First-principles data

| Formula | Symmetry | System | Method | Electronic DOS in a window of about ±0.4 eV centered on the Fermi energy [states/eV per atom] | Spin polarization ratio near the Fermi energy [%] | net spin magnetization integrated over the cell [Bohr magnetons] | Largest single-site spin moment (m_max) [Bohr magnetons] |
|---|---|---|---|---|---|---|---|
| Co1 Mg1 | Fd-3m, #227 | neutral Co vacancy (site 2 of 2), cell size N_atoms = 24 | r2SCAN+rVV10 | 0.637 | -44.97 | 17.77 | 1.948 |